{"formula": "monoclinic Mg3CdRh4Ge2 (magnesium cadmium rhodium germanide)", "sg": "Cm, no. 8", "xc": "r²SCAN", "remark": "doubtful: the cell and its end members may not have kept one structure", "alloy formation enthalpy from the Immm parent compounds Mg2Rh2Ge and Cd2Rh2Ge [meV/atom]": 0.456}